## MgPb<sub>5</sub>SSe<sub>5</sub> (P2/m), As<sub>Se</sub> (next to 6 Pb), substitution level 1/10
DFT-HSE06 results
computed largest gap near E<sub>F</sub>: 0.469 eV
computed energy gap between occupied and unoccupied states: 0.000 eV

## CdZn<sub>2</sub>Se<sub>2</sub>Te (Cm)
r2SCAN+D4 results
computed largest gap near E<sub>F</sub>: 1.364 eV
computed energy gap between occupied and unoccupied states: 1.364 eV